Computed values

When ordered PbS0.25Se0.5Te0.25 (P2/m, monoclinic) (biaxially strained by -1.6% in the (001) plane) is calculated with r²SCAN, the strain energy per atom is 3.584 meV/atom and the direction-averaged in-plane stress σ_ip (positive for tension) is -1.201 GPa.
When NiAs-type magnesium telluride (P6_3/mmc, hexagonal) (biaxially strained by +1% in the (0001) plane) is calculated with PBEsol, the strain energy per atom is 1.617 meV/atom and the direction-averaged in-plane stress σ_ip (positive for tension) is 0.991 GPa.